Within LC-ωPBE-D3(BJ)/SMD//B3LYP-D4, the aqueous-phase F⁻ plus NH₄⁺ step cleaving the Ge-Ge bond of GeH(GeH₃)(OH)-GeH₃ (cluster representation of germanium) (reactants plus 3 explicit H2O, preformed etchant complex conc. 1 M, direct non-adduct route) (remark: this method missed its lab check; ωB97M-V's barriers for Ge and SiGe are far above those from measured etch rates) is found to have an overall free-energy barrier ΔG‡ (25 °C, largest climb from the reactants or any earlier minimum) of 135.7 kJ mol⁻¹ and a decadic logarithm of the Eyring–Polanyi rate per bond in s⁻¹ at 25 °C with the pre-formed etchant complex at 1 mol dm⁻³ of -11.0.